Simulation summary

Q: What does PBE+D3(BJ) give for a sheet of GaAsP2 [Cm] (1 layer)?
A: The theoretical bandgap energy is 0.29 eV.

Task: estimate the rSCAN result for Ge₅S₂Te₃(010) surface [No. 8] (8.0-Å-thick slab) (remark: doubtful: it includes the strain energy of another functional's geometry).
Answer: surface formation energy 0.16 J/m²

Task: estimate the DFT (PBE) result for a neutral Li interstitial in MgZnO2 [R-3m] (28-atom cell, from the pure elements).
Answer: formation enthalpy 2.57 eV

Task: estimate the DFT-LDA result for wurtzite SiGe(112̄0) surface [No. 186] (hydrogen-terminated film, 3.9 Å thick).
Answer: VBM depth below vacuum 5.64 eV

Task: estimate the vdW-DF-cx result for the (110) surface of Hf5CN4 [I4/m] (20.4 Å film).
Answer: near-Fermi-level density of states (DOS, window half-width ≈ 0.2 eV) 0.276 states/eV per atom

Task: estimate the DFT (PBEsol) result for the (11-20) surface of MoTiC2 [P-6m2] (5.4 Å film) (remark: doubtful: the cells may differ in a second way, such as a distortion that only some of them made, so their differences needn't come from the stated change).
Answer: near-Fermi-level density of states (DOS, window half-width ≈ 0.2 eV) 0.506 states/eV per atom

Task: estimate the DFT-LDA result for InGaNAs(112̄0) surface [No. 160] (7.2-Å-thick slab) (remark: doubtful: it includes the strain energy of another functional's geometry).
Answer: surface formation energy 0.09 J/m²

Task: estimate the r2SCAN+rVV10 result for a neutral Se-on-Te antisite in MoSeTe [P-6m2] (24-atom cell, from the pure elements) (remark: doubtful: it includes the strain energy of another functional's geometry).
Answer: formation enthalpy -0.78 eV

Task: estimate the DFT-LDA result for Pt₂AuAg intermetallic [No. 12].
Answer: near-Fermi-level density of states (DOS, window half-width ≈ 0.2 eV) 0.480 states/eV per atom

Q: What does DFT (PBEsol) give for neutral H at an interstitial site (Hᵢ) in trigonal tellurium [No. 152] (27-atom supercell, referenced to the pure elements) (remark: doubtful: it includes the strain energy of another functional's geometry)?
A: The formation enthalpy is 1.28 eV.

Q: What does DFT-LDA give for cesium dichloroiodide(112̄0) surface [No. 166] (15.0-Å-thick slab)?
A: The surface formation energy is 0.14 J/m².

Q: What does SevenNet-0+D3(BJ) (machine-learned potential) give for a sheet of Sb2Se3 [Pnma] (1 layer)?
A: The cleavage energy is 0.53 J/m².

Q: What does r2SCAN meta-GGA give for C54 titanium digermanide(010) surface (6.5-Å-thick slab)?
A: The WF is 4.65 eV.

Q: What does DFT (PBE) give for neutral antisite Ag on the Al sublattice (Ag_Al) (next to 3 Ag and 9 Al) in AgAl₆ intermetallic [No. 12] (28-site supercell)?
A: The near-Fermi-level density of states (DOS, window half-width ≈ 0.4 eV) is 0.408 states/eV per atom.

Task: estimate the PBE+D3(BJ) result for a sheet of PtS2 [P-3m1] (1 layer).
Answer: cleavage energy 0.57 J/m²

Task: estimate the DFT (PBE) result for Li2MnCoAs2 [P-4m2] (remark: doubtful).
Answer: atomic volume 15.1 Å^3/atom